When Fe10CoPd in C2/m is calculated with PET-OMat-S (machine-learned potential), the average volume per atom is 12.0 Å³/atom.